Calculated properties

Calculations on a Ge dangling bond (backed by three Si) near the interface of SiO2 on relaxed Si0.75Ge0.25(001) (0.6 Å into the Si0.75Ge0.25 from interface 2) with HSE06 (remark: one site in one model; one charge is only metastable; this method failed its lab check on Si and SiC) yield a thermodynamic charge transition level ε(+1/0) referenced to the Si0.75Ge0.25 valence band maximum of -0.33 eV.
Calculations on the aqueous conversion of [Ni(C6H5O7)(OH)(H2O)2]²⁻ (octahedral, triplet, ligand bound by 1 alcohol OH and 2 carboxyl O, protonated at coordinated alcohol O) to [Ni(C6H5O7)(OH)(H2O)]²⁻ (square pyramidal, triplet, ligand bound by 1 alcohol OH and 2 carboxyl O, protonated at coordinated alcohol O) (balanced by liquid water; ligand, in any protonation state: citrate) with PBE0-D3(BJ)/SMD//B3LYP-D4 with no outer waters (remark: not checked against measurements) yield a ΔG°(25 °C) of 5.7 kJ mol⁻¹.
Calculations on a C atom (bonded to H, 2 C and Hf; one of 5 alike) of gaseous (cyclopentadienyl)tris(dimethylamido)hafnium (HfCp(NMe2)3) (in the isolated-molecule limit) with RPBE ΔSCF on r²SCAN+rVV10 geometries (remark: its lab check passed, but lacked some of these elements) yield a C 1s core ionization energy (vacuum-level reference, calibrated using one measured peak) of 289.84 eV and a C 1s binding energy shift relative to C bonded to 4 H in gas-phase CH4 of -1.00 eV.
With DD-PBE0, we obtain for the V_O+H complex in a-GaZnO with Ga:Zn = 1:2 (remark: a learned potential made the glass; not checked against measurements; some of its traps are shallow in r2SCAN, and may ionise in a larger cell) a standard deviation of the (+1/-1) charge transition level over sites of 0.22 eV and a site-to-site standard deviation of the +1/-1 thermodynamic transition level, allowing any energy-lowering hop in each charge state of 0.29 eV.
With r2SCAN, we obtain for vacancy-mediated boron diffusion on the lanthanum sublattice in A-type La2O3 (path: the lowest for long-range travel within one plane, charge -3) (remark: not checked against measurements) an Em of 1.49 eV.
Calculations on an In atom (bonded to 6 O; 3.90 Å from the defect) at an O vacancy holding two H (charge 0; as two H on metals; the missing O was bonded to 1 Ga and 3 Zn; nearest metals Zn at 1.7 Å, Zn at 1.9 Å, Zn at 2.5 Å, Ga at 3.1 Å and In at 3.4 Å) in a-InGaZnO4 with LAK on r²SCAN geometries (remark: such values missed their lab check, which had only other elements; a learned potential made the glass) yield a QCC C_Q for In-115 of 140 MHz.
With ωB97M-V//ωB97X-D3(BJ), we obtain for gaseous WO2(OH)(OtBu) (name: (tert-butoxo)(hydroxo)dioxotungsten) a W-centred 5d character of the orbital holding the additional electron in the structurally relaxed anion of 62 %, an O-centred 2p character of the orbital holding the additional electron in the structurally relaxed anion of 16 %, a W-centred 6s character of the orbital holding the additional electron in the structurally relaxed anion of 11 % and an rms radius of the anion orbital holding the extra electron after geometry relaxation of 1.6 Å.
Calculations on the aqueous cleavage of the Si-O bond of Si(OH)2-O in the ring Si(OH)2O(SiH2O) (a cluster model of strained SiO2) by F⁻ (3 further explicit waters, etchant at 1 mol/L, associative path) with r²SCAN-D4/SMD//B3LYP-D4 (remark: this method missed its lab check) yield a Gibbs free energy barrier at 25 °C (largest rise from the reactants or any preceding minimum) of 16.7 kJ mol⁻¹ and a log₁₀(k_TST/s⁻¹) per bond (25 °C, [etchant] = 1 M) of 9.9.
With r2SCAN, we obtain for the superlattice extrinsic stacking fault on (111) in Al3Sc (#221) (two-layer fault, R = 1/3[-1-12] per layer) (remark: rough) an excess volume per unit fault area, ΔV/A of -0.10 Å.
With RPBE//rev-vdW-DF2, we obtain for cyclo[CH2CH2CH2CH2CH] adsorbed on Si-terminated CoSi2(111) (remark: the same calculation in rev-vdW-DF2 missed its lab check) a ΔE_form (ref. CH4(g) and H2(g)) of 4.75 eV.
With PBEsol, we obtain for polar orthorhombic (Pca21) Hf0.5Zr0.5O2 with Sm on 18.8% of the cation sites and compensating vacancies on 4.69% of the O sites (stress-free, one quasi-random Hf13Zr13Sm6O61 cell, single domain, axis 1 the long one and 3 along the polarization as counted from fluorite) (remark: not checked against measurements; the polar phase is strongly distorted; a more distorted form of the stress-free polar phase is lower) a stiffness coefficient C44 of 58 GPa, a stiffness coefficient C55 of 62 GPa and a stiffness coefficient C66 of 75 GPa.
With PBE0-D3(BJ)//ωB97X-D3(BJ), we obtain for gaseous CFClI (name: chlorofluoroiodomethyl radical) (remark: not checked against measurements) a vertical ionisation energy (VIE) of 8.68 eV, an electron affinity at the fixed neutral geometry of 0.82 eV, an adiabatic electron affinity of 2.14 eV and an anion VDE of 3.22 eV.
With HSE06 ΔSCF on r²SCAN geometries, we obtain for a Zn atom (with a share of the trapped electrons; neighbours O at 1.95 and 1.96 Å; H at 2.00 Å; nearest metal Zn at 2.46 Å; 1.44 Å from the defect) at an O vacancy holding one H (charge -1; as H on metal; the missing O was bonded to 4 Zn; nearest metals Zn at 1.4 Å, Zn at 1.6 Å, Zn at 1.8 Å, Zn at 2.2 Å and Zn at 3.6 Å) in amorphous GaZnO_x (Ga/Zn = 1/5) (remark: not checked against measurements; a learned potential made the glass; metals trap two of the electrons, and in HSE06 such forms are almost never as stable as charge +1; without the cell's charged background, about 0.2 eV higher per unit of positive charge) a Zn 2p XPS binding energy shift vs. the mean over Zn atoms in the defect-free film of 0.18 eV.
Calculations on tetragonal (P42/nmc) Hf0.5Zr0.5O2 with Fe on 12.5% of the cation sites and compensating vacancies on 3.12% of the O sites (stress-free, one quasi-random Hf14Zr14Fe4O62 cell) with LDA (remark: not checked against measurements; the tetragonal cell is distorted, and is tetragonal only on average) yield a short lattice constant of the pseudocubic cell of 5.009 Å, a second-longest pseudocubic lattice parameter of 5.032 Å and a longest pseudocubic lattice constant of 5.088 Å.
Calculations on an isolated pair of neutral Ga and Ta atoms (lowest electronic state found, spin-unrestricted) with scalar-relativistic MP2 (remark: less sure, as one determinant describes the pair poorly; unlike r2SCAN's) yield a N↑ − N↓ at 1.8 Å separation of 0.00.
Calculations on phosphorus at the indium position in bixbyite In2O3 (at the 24d position, 6 × O at ⟨d⟩ = 2.19 Å) with r2SCAN yield a minimum P–O interatomic distance in charge state +2 of 1.56 Å and a displacement of P from the lattice site in charge state +2 of 0.44 Å.
With ωB97M-V//ωB97X-D3(BJ), we obtain for gas-phase elimination of an atomic oxygen anion from SO2F⁻ to leave SOF (remark: not checked against measurements) a 0 K dissociation energy of 6.01 eV.
With HSE06, we obtain for an adsorbed titanium atom on a freestanding β-Sb monolayer (remark: not checked against measurements) a binding energy of the free neutral atom to the sheet (positive if bound) of 2.82 eV.
With vdW-DF-cx, we obtain for the fcc Cu(111) / one sheet of graphene / fcc Cu(111) junction (listed from the bottom up, strained by up to 1.3%, close-packed rows parallel, the two leads aligned, taking the sheet's zigzag rows) (remark: the same calculation in r2SCAN missed its lab check; an idealized interface) a work of adhesion (between the graphene and the upper Cu) of 0.48 J/m².
Calculations on a Zn atom (bonded to 4 O; 2.92 Å from the defect) at an O vacancy holding two H (charge 0; as two H on metals; the missing O was bonded to 2 Ga and 1 Zn; nearest metals Ga at 1.8 Å, Zn at 1.9 Å, Ga at 2.2 Å, Zn at 3.2 Å and Ga at 3.2 Å) in amorphous GaZnO_x (Ga/Zn = 1/1) with HSE06 on r²SCAN geometries (remark: such values missed their lab check; a learned potential made the glass) yield a zinc-67 quadrupolar coupling C_Q of -29.2 MHz.
With r²SCAN+rVV10, we obtain for the reaction HfCl4 → HfCl3* + Cl* at a full inhibitor layer of butyl(dimethylamino)dimethylsilane (bound by SiMe2(nBu)(NMe2) → SiC8H20N* + ½ H2; 1.3 per nm²), less one molecule per cell, on bare Cu(111) (1.48 nm² cell) (remark: not checked against measurements) a transition-state level, with the zero of energy at the separated reactants of -1.43 eV, an activation barrier from the adsorbed state of 0.11 eV, an inhibitor-induced shift in transition-state energy (inhibited minus uninhibited surface, each at its best site) of -0.32 eV and a ΔEr for forming the adsorbed products from the non-interacting reactants of -1.49 eV.
With r²SCAN+rVV10, we obtain for the tetragonal P42/nmc phase of ZrO2 with Y (6.25% of cation sites) and Ti (3.12% of cation sites), charge-balanced by vacancies on 1.56% of the O sublattice (zero stress, one Zr29Y2TiO63 special quasirandom structure (SQS)) an average transverse effective charge Z*T of Y of 4.02 e, an average transverse effective charge Z*T of Zr of 5.42 e, an average transverse effective charge Z*T of Ti of 4.93 e and an average transverse effective charge Z*T of O of -2.70 e.
With TASK on r²SCAN geometries, we obtain for In2O3 (Ia-3) at a substitutional W doping level of 1.9×10²¹/cm³ (6.25% of In positions) (neutral dopant in a periodic supercell, site coordinated by 6 O, undoped r2SCAN lattice parameters, site symmetry 2, without SOC) (remark: not checked against measurements; another form is close in energy, and other methods may prefer it) a mean energy of the lowest majority-spin W d level in the conduction band (above the valence band edge) of 3.09 eV, a bottom of the lowest majority-spin W d level in the conduction band (above the valence band edge) of 2.99 eV, a top of the lowest majority-spin W d level in the conduction band (above the valence band edge) of 3.28 eV, an occupancy f of the lowest W-d level in the CB (majority spin) of 100 % and a share on W of the lowest majority-spin W d level in the conduction band of 71 %.
With HSE06+rVV10 on r²SCAN+rVV10 geometries, we obtain for one Al atom on free-standing monolayer 1T-SnS2 with two S vacancies, one in each face and as close as they can be (where it lands, in a periodic sheet of 46 atoms) (remark: the spin state depends on the k-mesh) a HOMO energy referenced to vacuum at the atom-bearing face of -5.34 eV and an ε_LUMO relative to E_vac on the atom's side of -5.04 eV.
Calculations on the gas-phase dissociative electron attachment e⁻ + SnEt3 → SnEt2 + C2H5⁻ with r²SCAN-D4//ωB97X-D3(BJ) (remark: not checked against measurements) yield a minimum energy thermochemically required for the reaction at 0 K of 1.89 eV.
Calculations on wurtzite GaN with La on 8.33% of the cation sites ((0001) film at 0% biaxial strain, one quasi-random Ga44La4N48 cell) with HSE06 on r²SCAN+rVV10 geometries (remark: this method missed its lab check) yield a computed band gap (counting any defect levels) of 2.80 eV.
Calculations on an In atom (neighbours O at 2.12, 2.13, 2.16, 2.18, 2.23 and 2.39 Å; nearest metal In at 3.08 Å; 4.46 Å from the defect) at an O vacancy (charge +1; the missing O was bonded to 3 In and 1 Zn; nearest metals In at 1.9 Å, In at 2.1 Å, In at 2.7 Å, Zn at 2.7 Å and In at 3.6 Å) in amorphous In-Ga-Zn oxide (In:Ga:Zn = 5:1:3) with LAK on r²SCAN geometries (remark: not checked against measurements; a learned potential made the glass; it may ionize in a larger cell; the isotropic part lacks core polarization; this form is never the stable one in HSE06) yield a ¹¹⁵In isotropic hyperfine coupling constant of 37.8 MHz, a principal value of A(¹¹⁵In) with the smallest magnitude of 36.1 MHz, a ¹¹⁵In HFCC (intermediate-magnitude principal component) of 36.6 MHz and a ¹¹⁵In hyperfine coupling tensor principal component (largest in magnitude) of 40.9 MHz.
With r²SCAN-D4//ωB97X-D3(BJ), we obtain for C2F5COF(g) dissociating to CF2CFO(g) and CF3(g) (parent molecule: pentafluoropropionyl fluoride) (remark: not checked against measurements) a bond dissociation energy at 0 K of 3.16 eV.
Calculations on Ir(211) with adsorbed C2H4 with detailed balance with unit sticking on r²SCAN+rVV10//rev-vdW-DF2 (remark: the same calculation in rev-vdW-DF2 missed its lab check on binding energies) yield a lg(k_des/s⁻¹) at T = 200 °C of -7.0, a lg(k_des/s⁻¹) at T = 300 °C of -2.9 and a lg(k_des/s⁻¹) at T = 400 °C of -0.1.
With PBEsol ΔSCF on r²SCAN+rVV10 geometries, we obtain for a C atom (bonded to 2 H and 2 C) of intact adsorbed butanal on bare Mo(110) (coverage 0.89 per nm²) (remark: not checked against measurements) a core-level C 1s binding-energy shift (relative to C bonded to 2 H and 2 C in gaseous butanal, 1.52 and 1.52 Å from its heavy neighbours, after adding the adsorbate-free surface's work function) of -1.16 eV.
Calculations on an O atom (bonded to H and C) of intact adsorbed EtCOOH on bare Ru(0001) (coverage 0.99 per nm²) with r²SCAN on r²SCAN+rVV10 geometries yield a ground-state q_Bader(O) of -1.23 e, a final-state partial charge on O from Bader analysis, including the charge of the core hole of -0.79 e and an extra electrons in the adsorbate's Bader volumes with the core hole relative to the ground state (overestimate of charge transfer) of 0.63.
Calculations on the gas-phase reaction Nb3F15 → 3 NbF5 with CCSD(T)//PBE0-D3(BJ) (remark: not checked against measurements) yield a ΔH_diss(298 K) of 208.9 kJ mol⁻¹.